Simulation summary

r²SCAN gives the (001) AuLa2 surface [Pnma] (14.1 Å thin film) a specific surface energy of 0.82 J m-2.